Simulation summary

## ZnAlNO(100) slab in Pca2_1, slab thickness = 13.7 Å
HSEsol results
calculated band gap: 2.96 eV

## InAuCuBi in P3m1
HSE06 results
remark: doubtful: it includes the strain energy of another functional's geometry
formation energy: -0.08 eV per atom

## La6Rh2CoPt in R3, silver incorporated on the rhodium sublattice (next to 1 Co and 6 La), 1 out of 8
HSE06 results
density of states within about 0.4 eV of the Fermi level: 0.608 states/eV per atom

## Ti3Mn3Cr2 in R-3m
MACE-MPA-0 (machine-learned potential) results
bulk modulus: 178 GPa

## Ti3Ir2Zn3 in P-62m, (10-10) surface, 6.0 Å film
r2SCAN+SOC results
density of states within about 0.2 eV of the Fermi level: 0.729 states/eV per atom

## Mg4GaSn5(110) slab in P4/mmm, slab thickness = 7.1 Å
PET-MAD-S 1.6 (machine-learned potential) results
surface energy: 0.56 J/m²

## MgVN2(11-20) slab in R-3m, slab thickness = 4.3 Å
HSE06 results
remark: doubtful: this k-mesh is coarse for a metal
electron affinity: 3.28 eV

## MoIr4Cu3Al4(100) slab in C2, slab thickness = 4.1 Å
r2SCAN results
work function: 4.70 eV

## ordered Ba0.5Sr0.25Ca0.25Te in P2/m, antimony incorporated on the tellurium sublattice (next to 3 Ba, 2 Ca and 1 Sr), 1 out of 16
vdW-DF-C09 results
net spin moment of the cell: 0.989 μB
largest spin moment on one atom: 0.580 μB

## Mg2RuIn in P6_3/mmc
PBEsol+DMFT results
largest lasting moment of a d shell in the paramagnet: 0.091 μB
largest instantaneous moment of a d shell: 1.340 μB

## Cs4RuO4, (010) thin film, ≈13-Å-thick layer, indices in the ordered crystal's lattice basis
r2SCAN results
electron affinity: 2.71 eV

## TaRh2(001) slab in Cmcm, slab thickness = 5.8 Å
r2SCAN+SOC results
remark: doubtful: it includes the strain energy of another functional's geometry
surface energy: 2.70 J/m²

## ordered Hf0.8Zr0.2C(110) slab in I4/mmm, slab thickness = 6.9 Å
r2SCAN+SOC results
remark: doubtful: it includes the strain energy of another functional's geometry
surface energy: 1.87 J/m²

## TiPt6Sn in P4/mmm, neutral Ti vacancy, 32-atom cell, from the pure elements
r2SCAN+D3(BJ)+SOC results
remark: doubtful: it includes the strain energy of another functional's geometry
formation energy: 4.31 eV

## ordered CoAl1.5Ga0.5 in Pn-3m
WC results
density of states within about 0.4 eV of the Fermi level: 0.605 states/eV per atom

## MnNi3 in P63/mmc, (0001) surface, 4.0 Å film
HISS results
remark: doubtful
density of states within about 0.2 eV of the Fermi level: 0.277 states/eV per atom
spin polarisation near the Fermi level: -9.89 %

## ordered ScIn2Te2.5S1.5 in Pm
r2SCAN+D3(BJ) results
remark: doubtful: the cell and its end members may not have kept one structure
energy of mixing from ScIn2Te4 and ScIn2S4 in the R-3m structure: 20.20 meV/atom

## AuCuIn2Sn4 in P3m1, neutral indium-on-copper antisite, 32-atom host supercell
LDA results
remark: doubtful: the cell, or its vacuum, may be too small for this result
density of states within about 0.4 eV of the Fermi level: 0.411 states/eV per atom

## FeCuBi2O6 in R3, neutral Cu vacancy, 40-atom cell, from the pure elements
r2SCAN+rVV10 results
remark: not the ground state; doubtful: it includes the strain energy of another functional's geometry
formation energy: 2.26 eV

## Al2GaB3N6 in P31m
AM05 results
remark: doubtful: it includes the strain energy of another functional's geometry
energy of mixing from AlBN2 and GaBN2 in the P3m1 structure: -1.106 meV/atom

## Ta3WMo4Ru4Pt4 in Immm
r2SCAN results
volume: 15.2 Å³ per atom

## Pd4Au(001) slab in Immm, slab thickness = 20.8 Å
HSE06 results
density of states within about 0.2 eV of the Fermi level: 1.030 states/eV per atom

## Sc5PS4(001) slab in Immm, slab thickness = 9.1 Å
optB88-vdW results
work function: 2.88 eV

## CoPt3Al4 in Im-3m
PET-OMat-S (machine-learned potential) results
shear modulus (Hill average): 45.60 GPa
Young's modulus (Hill average): 125.8 GPa
highest zone-centre vibration of the computed cell: 307.8 cm⁻¹
energy of mixing from CoAl and PtAl in the Pm-3m structure: 19.50 meV/atom
Poisson's ratio (Hill average): 0.380
longitudinal speed of sound in a polycrystal: 4.613 km/s

## CoPtSe4 in C2/m, two-dimensional crystal, 1-layer
r2SCAN+rVV10 results
cleavage energy: 0.67 J/m²

## TaRuCo2 in I4/mmm, neutral Ta vacancy, 32-atom cell
PBEsol results
density of states within about 0.4 eV of the Fermi level: 1.256 states/eV per atom

## Mn3Co(110) slab in Fm-3m, slab thickness = 4.0 Å
r2SCAN+rVV10 results
work function: 4.02 eV

## Co2Cu5Al in Pmm2
LDA results
remark: doubtful: it includes the strain energy of another functional's geometry
formation energy: 0.03 eV per atom

## Sc2Te3(0001) slab in R-3c, slab thickness = 9.9 Å
HSE06 results
calculated band gap: 1.46 eV

## SrNiAl2 in R3m, (11-20) surface, 10.5 Å film
r2SCAN+rVV10 results
remark: doubtful
density of states within about 0.2 eV of the Fermi level: 0.556 states/eV per atom

## Ba2Pt3ZnSi4 in P-4m2, neutral interstitial boron, 30-atom simulation cell, with respect to the elemental phases
GAM results
remark: doubtful: it includes the strain energy of another functional's geometry
formation energy: 1.70 eV

## Mg6Ga2N in Fm-3m
PET-OMAD-S (machine-learned potential) results
bulk modulus: 55 GPa